formula, system, theory, remark, bulk value of the average out-of-plane cation–anion polar shift [angstrom]
"shorted FeCAP made of (001)-oriented Pca21 Hf₀.₅Zr₀.₅O₂ and (111)-oriented, tantalum-terminated TaN electrodes", "8 cation planes thick, ordered alloy, rock-salt TaN strained to fit the film, abrupt single-domain model, polarization counted from cubic fluorite, with 1 O removed for each outermost cation at its top interface, polarized toward the top interface", r²SCAN+rVV10, not checked against measurements, 0.29
a shorted capacitor of polar (Pca21) Hf0.5Zr0.5O2 (001) between Si-ended CoSi2(001) electrodes, "8 cation planes thick, ordered alloy, fluorite-type CoSi2 strained to fit the film, abrupt single-domain model, polarization counted from cubic fluorite, with 1/2 H added for each outermost cation at its top interface, polarized away from the top interface", r²SCAN+rVV10, not checked against measurements, 0.29
BaTiO₃(001) slab in the tetragonal P4mm phase between two O-terminated IrO₂(110) contacts held at equal potential, "11 cation planes thick, ending in TiO2, rutile IrO2 strained to fit the film, abrupt single-domain model, polarity named as it started", r²SCAN+rVV10, not checked against measurements, 0.14
wurtzite-type Al₀.₆₇Sc₀.₃₃N(0001) capacitor with Ti-terminated TiN(111) electrodes at zero bias, "8 ML (cation planes), minority cation in zigzag chains, rocksalt TiN strained in-plane to the film, sharp interfaces, single domain, interfacial metal layer of the top electrode replaced by Pt, P pointing away from the top interface", r²SCAN+rVV10, not checked against measurements, 0.50
wurtzite Al₀.₈₆B₀.₁₄N(0001) capacitor with shorted WSi₂(110) electrodes, "8 cation planes thick, ordered alloy with zigzag chains of the rarer cation, tetragonal WSi2 strained to fit the film, single domain", r²SCAN+rVV10, not checked against measurements, 0.56